Simulation summary

gaseous SiEtCl2⁻, singlet, anion of: dichloro(ethyl)silicon by ωB97X-D3(BJ) → zero point energy (ZPE) 1.855 eV
amorphous Si3N4 with 4.3 NH2 and 4.3 NH per nm², reaction [C5H7O2]* + Ru(EtCp)(NC4H4) → EtCp* + [C5H7O2]Ru(NC4H4) (Ru(EtCp)(NC4H4) = (ethylcyclopentadienyl)(pyrrolyl)ruthenium) at a full inhibitor layer of acetylacetone (enol) (bound by Hacac + NH2* → C5H7O2* + NH3; 3.4 per nm²), less one molecule per cell,, 1.16 nm² cell, gas at 10 Pa by transition-state theory on ωB97M-V//r2SCAN+rVV10 (remark: not checked against measurements; from a constrained structure, not a true saddle; its edge-sharing tetrahedra may be unusually reactive; one patch of a glass that a learned potential made; the slab has a lower form; with estimated vibrations) → log10 of the first-order rate constant for reaction of the adsorbed species, in s⁻¹, at 250 °C -51.7
Ru(0001) with one hcp-bound O atom per four top-layer Ru atoms (2×2 periodicity), surface Ru atom (bonded to 9 Ru, and to Cl of the adsorbate; 1.2 Å below the adsorbate-free surface's top heavy atom; one of 3 alike) beside reacted Si(nPr)Cl3 (split into C3H7ClSi (on O and Ru) and 2 × Cl (on Ru)), coverage 0.99 per nm² by r2SCAN+rVV10 (remark: other products may be lower) → shortest Ru–Ru bond length 2.58 Å, longest Ru-Ru bond distance 2.75 Å, Ru–Cl bond length to the adsorbate 2.55 Å
Ca2MgPt2 [Immm], (110) top surface, current along [1-11], single crystal with fully diffuse surfaces by r2SCAN + a Boltzmann size-effect model (remark: not checked against measurements; its bulk resistivity comes from a calculation that missed its lab check) → ρ_film (5 nm, 295 K) 25.6 μΩ·cm, ρ_film (10 nm, 295 K) 18.4 μΩ·cm, ρ_film (20 nm, 295 K) 14.5 μΩ·cm
amorphous InGaZnO4, O atom (bonded to 1 In, 1 Ga and 1 Zn; 3.21 Å from the defect) at interstitial H (charge -1; as a hydroxyl; nearest metals Zn at 2.4 Å, Ga at 2.4 Å, Zn at 2.5 Å, In at 2.7 Å and In at 2.8 Å) by r²SCAN (remark: not checked against measurements; a learned potential made the glass; metals trap two of the electrons, and in HSE06 such forms are almost never as stable as charge +1; without the cell's charged background, about 0.2 eV higher per unit of positive charge; with the core hole its sign may differ) → initial-state O 1s core-level binding energy shift relative to the O average in the defect-free film 0.46 eV, initial-state contribution to the O 1s binding energy shift, referenced to the same atom with no defect present 0.39 eV
gas-phase dissociation GeCl3(NMe2) → GeCl3 + NMe2 by ωB97M-V//ωB97X-D3(BJ) (remark: not checked against measurements) → bond dissociation energy at 0 K 3.05 eV
aqueous-phase reaction of F⁻ with SiF3-SiH3 (Si cluster model) that breaks the Si-Si bond, 3 further explicit waters, etchant at 1 mol/L, associative path by ωB97M-V/SMD//B3LYP-D4 (remark: this method missed its lab check) → Gibbs energy change ΔG for forming the prereaction complex from the separated reactants at 25 °C 40.4 kJ mol⁻¹, ΔG of the first intermediate (adduct) vs. separated reactants at 25 °C -23.2 kJ mol⁻¹, G_rel(TS2) at 25 °C (Si–O bond making, isolated reactants = 0) -5.6 kJ mol⁻¹, ΔG of the second intermediate vs. separated reactants (adduct, 25 °C) -11.5 kJ mol⁻¹, Gibbs energy of the third transition state relative to the separated reactants (Si-Si breaks and 2 H transfers, 25 °C) 51.2 kJ/mol, ΔG of the product complex vs. separated reactants (25 °C) -141.0 kJ mol⁻¹
YSi [Cmcm], jump of one host Y atom into a neighboring Y vacancy, 3.54 Å jump with fractional vector 0, 0.28, -0.5 by r2SCAN + a wind-force scattering model (remark: this method missed its lab check; its sign is often wrong in transition metals) → electromigration wind-force coefficient K, Z*_wind × ρ, with j parallel to the jump vector (negative = force in the direction of electron flow) -98 μΩ·cm, electron-wind coefficient K = Z*_wind ρ for current along b (negative for a push along the electron flow) -219 μΩ·cm, wind-force parameter K = Z*_w ρ for c-axis current (negative when the electron wind pushes the atom along the electron flow) 191 μΩ·cm
α-cristobalite SiO2(101) with 4.9 single silanols per nm², reaction O-SiMe2(NMe2)* + N2H4 → O-SiMe2(NHNH2)* + HNMe2 (co-reactant's ligand exchange; following O-H* + SiMe2(NMe2)2 → O-SiMe2(NMe2)* + HNMe2; the grafted Si is bonded to one O of the surface), 1.63 nm² cell by RPBE//r2SCAN+rVV10 (remark: not checked against measurements) → adsorption energy before reaction, E(adsorbed) − E(separated) -0.35 eV, E(separated products) − E(separated reactants) -0.03 eV, E(separated products, best site found) − E(separated reactants) -0.29 eV, reaction energy to the adsorbed product state, referenced to the separated reactants, before desorption 0.11 eV, desorption energy E_des (gaseous product) -0.14 eV
gas-phase reaction EtCpH → cyclo[C(CHCH3)CHCHCHCH] + H2, EtCpH: 1-ethylcyclopentadiene by ωB97M-V//PBE0-D3(BJ) (remark: this method missed its lab check on main-group barriers) → activation enthalpy ΔH‡ at 298 K, one step 410.7 kJ mol⁻¹
gas-phase DEA reaction SnBr3I + e⁻ → SnBr2I + Br⁻ by PBE0-D3(BJ)//ωB97X-D3(BJ) (remark: not checked against measurements) → thermochemical threshold E_th(0 K) -0.38 eV
glassy Ga2O3, O atom (bonded to 3 Ga; to 4 Ga without the defect; 3.82 Å from the defect) at an O vacancy holding one H (charge +1; as H on metal; the missing O was bonded to 3 Ga; nearest metals Ga at 1.8 Å, Ga at 1.8 Å, Ga at 2.6 Å, Ga at 3.1 Å and Ga at 3.4 Å) by HSE06 on r2SCAN geometries (remark: such values missed their lab check; a learned potential made the glass) → ¹⁷O quadrupolar coupling constant C_Q -3.25 MHz
aqueous-phase addition reaction [WO4]²⁻ + C6H6O2 → [WO3(C6H4O2)(H2O)]²⁻, ligand, in any protonation state: catecholate by PBE0-D3(BJ)/SMD//B3LYP-D4 with 12 explicit outer waters (remark: not checked against measurements, and ωB97M-V/SMD's mean absolute error on binding constants is 1.8 log units) → log K at 25 °C 2.9
bixbyite indium sesquioxide, point defect Pt_i by DD-RSH-CAM → shortest Pt–O bond length, q = +4 2.02 Å, shortest Pt–O bond length, q = +2 1.95 Å
the reaction C2H2* → CHC* + H* on Al-terminated γ-TiAl(110) by RPBE//rev-vdW-DF2 → forward barrier E_a,fwd, referenced to the adsorbed reactant 0.57 eV, transition-state energy relative to the gas-phase reactant -1.31 eV
Mg-Zr codoped zincblende AlN with 4.17% and 4.17% of the cations replaced, respectively, stress-free, one quasi-random Al44Mg2Zr2N48 cell by PBEsol (remark: not checked against measurements) → energy difference from the wurtzite phase, E − E_wurtzite 61.9 meV per formula unit